Computed values

With r2SCAN+rVV10, we obtain for a single cobalt atom on the (0001) face of ruthenium a distance to the nearest Ru atom (at its lowest site) of 2.42 Å, a height above the clean surface's outermost atom (at its lowest site) of 1.80 Å, a Bader charge (at its lowest site) of 0.22 e, a magnitude of its Hirshfeld spin moment (at its lowest site) of 2.22 μB and an energy in the hcp hollow less that in the fcc hollow of -0.134 eV. Calculations on an isolated ruthenium adatom on a two-layer pseudomorphic ruthenium film on the (111) surface of iridium with r2SCAN+rVV10 (remark: the added element's arrangement is assumed) yield a distance to the nearest Ru atom (at the easiest hop's saddle) of 2.34 Å, a height above the clean surface's outermost atom (at the easiest hop's saddle) of 1.78 Å, a Bader charge (at the easiest hop's saddle) of -0.03 e and a magnitude of its Hirshfeld spin moment (at the easiest hop's saddle) of 1.46 μB.